{"compound": "zinc chromite", "space_group": "#227", "method": "r2SCAN meta-GGA", "highest magnetic moment on any atom [μB]": 2.40, "saturation magnetisation μ_0M_s [T]": 0.00, "magnetic energy difference ΔE = E_other − E_FM (lowest-energy other order) [meV per magnetic atom]": -39}